DFT results

| formula | symmetry | theory | rms displacement u_rms of Bi along [100] at T = 298 K [angstrom] | root-mean-square displacement of bismuth atoms along b at 298 K [angstrom] | u_rms of Bi along c at 298 K [angstrom] | rms displacement u_rms of Ac along [100] at T = 298 K [angstrom] | root-mean-square displacement of actinium atoms along b at 298 K [angstrom] | u_rms of Ac along c at 298 K [angstrom] |
|---|---|---|---|---|---|---|---|---|
| Ac2BiIrO8 | P-1 | r²SCAN | 0.081 | 0.074 | 0.058 | 0.088 | 0.073 | 0.076 |